compound & system & theory & remark & energy to replace one ruthenium atom with oxygen, using gaseous H$_{2}$O minus H$_{2}$ as the source and solid ruthenium as the sink [eV] & solute segregation energy (zero at the corresponding site 3.9 Å deep, negative where this site is more stable) [eV] \\
\hline
stepped Ru(10$\bar{1}$5) with one Ru atom at a depth of 0.8 Å replaced by O & optimized geometry has O off its nominal site & r2SCAN+rVV10 on rescaled rev-vdW-DF2 geometries & the same calculation in rev-vdW-DF2 missed its lab check on pure metals; metastable, as the impurity lies lower away from the site & 1.34 & -2.36 \\